{"compound": "Ta2PtPd4 intermetallic", "space_group": "C2/m", "system": "(001) slab, t_film = 12.6 Å", "method": "r²SCAN+SOC", "surface energy per unit area [J m-2]": 2.51}
{"compound": "cobalt rhodium fluoride CoRhF6", "space_group": "R-3", "system": "(11-20) slab, t_film = 7.4 Å", "method": "DFT (r2SCAN)", "remark": "doubtful: the reference from which the result counts may be unsound", "surface energy per unit area [J m-2]": 0.84}
{"compound": "Pt2PdNi4 intermetallic", "space_group": "R3m", "system": "(11-20) slab, t_film = 5.3 Å", "method": "r²SCAN+rVV10", "remark": "doubtful: it includes the strain energy of another functional's geometry", "surface energy per unit area [J m-2]": 2.40}
{"compound": "aluminum (Al)", "space_group": "P4_132", "system": "(001) slab, t_film = 10.4 Å", "method": "DFT (LDA)", "remark": "doubtful: it includes the strain energy of another functional's geometry", "surface energy per unit area [J m-2]": 1.03, "experimental value": "Al (Fm-3m): mean surface energy 1.14 J/m² (in ultra high vacuum or helium)"}
{"compound": "Sr5AgZn4 intermetallic", "space_group": "P4/mmm", "system": "(101) slab, t_film = 11.2 Å", "method": "optPBE-vdW", "remark": "doubtful: it includes the strain energy of another functional's geometry", "surface energy per unit area [J m-2]": 0.77}
{"compound": "Sn3GeO8", "space_group": "Immm", "system": "(010) surface, 9.9 Å film", "method": "hybrid DFT (HSE06)", "surface energy per unit area [J m-2]": 1.23}
{"compound": "V7W6 intermetallic", "space_group": "R-3m", "system": "(10-11) slab, t_film = 4.2 Å", "method": "PET-OMat-S (machine-learned potential)", "surface energy per unit area [J m-2]": 2.88}
{"compound": "indium tin selenide InSnSe3", "space_group": "P-1", "system": "(001) slab, t_film = 14.4 Å", "method": "optPBE-vdW", "remark": "doubtful: it includes the strain energy of another functional's geometry", "surface energy per unit area [J m-2]": 0.37}